Simulation summary

| Compound | Symmetry | Case | Theory | Remark | Density of states within about 0.4 eV of the Fermi level [states/eV per atom] |
|---|---|---|---|---|---|
| MoN | P6_3/mmc | B(i) (q = 0), calculated in a cell of 32 atoms | rSCAN | - | 0.423 |
| GeCSi6 | R3 | As(Ge), 1 out of 4 | PBE | doubtful | 0.211 |